Calculations on a neutral silicon antisite on the germanium site in ordered Si$_{0.5}$Ge$_{0.5}$ [#53] (Ge-rich chemical potentials, 32 atoms per supercell, biaxial ε$_{∥}$ = -3% in (001)) with PET-MAD-S 1.6 (machine-learned potential) yield a formation enthalpy of -0.08 eV.